Within harmonic transition-state theory on r2SCAN+rVV10//rev-vdW-DF2, the reaction Ir(EtCp)(cod)* → Ir(EtCp)* + cod* on Ir(111) precovered with 1.2 (EtCp) per nm² (1.61 nm² cell, cod: 1,5-cyclooctadiene) (remark: the same calculation in rev-vdW-DF2 missed its lab check on clean surfaces' barriers; a lower path, on which other bonds change too, may exist; DFT didn't follow the whole path; may be too fast, as any rise to the separated fragments isn't counted) is found to have a log10(k_f/s⁻¹) at 200 °C of -8.8, a log10(k_f/s⁻¹) at 300 °C of -4.9, a log10(k_f/s⁻¹) at 400 °C of -2.3 and a log10 of the reactive sticking coefficient at 300 °C, neglecting site blocking by the layer of -8.8.
the reaction NH3* + O* → NH2* + OH* on Rh(111) precovered with 9.9 O per nm² (1.01 nm² cell) was studied in harmonic transition-state theory on rev-vdW-DF2 (remark: this method missed its lab check on clean surfaces' barriers; the layer rearranges into a higher form than its reference, and a lower one may exist; the search may have missed a lower arrangement of the layer), where its base-10 logarithm of the per-site forward rate constant in s⁻¹ at 200 °C and unit coverages equals -2.4, its base-10 logarithm of the per-site forward rate constant in s⁻¹ at 300 °C and unit coverages equals 0.3 and its base-10 logarithm of the per-site forward rate constant in s⁻¹ at 400 °C and unit coverages equals 2.2.
Within harmonic transition-state theory on r2SCAN+rVV10//rev-vdW-DF2, SiH3N(CH3)2_ad → N(CH3)2_ad + SiH3_ad on Co-precovered CoSi2(111) (Si-term., 5.4 Co_ad/nm²) (1.12 nm² surface supercell) (remark: the same calculation in rev-vdW-DF2 missed its lab check on clean surfaces' barriers; may include the slab's own magnetism; an adsorbed state may be short-lived; it may split as it lands; may be too fast, as any rise to the separated fragments isn't counted) is found to have a log10(k_f/s⁻¹) at 200 °C of -1.8, a log10(k_f/s⁻¹) at 300 °C of 1.0 and a log10(k_f/s⁻¹) at 400 °C of 2.9.